DFT results

At the PW91 level, the (010) orthorhombic tantalum(V) oxide surface (space group Cmmm, no. 65) (19.7 Å slab) (remark: doubtful: it includes the strain energy of another functional's geometry) shows a surface energy γ of 0.6 J/m^2.
According to DFT (PBEsol), the (110) surface of Nb3Mo4 (space group C2/m) (4.4 Å film) has a surface energy γ of 3.1 J/m^2.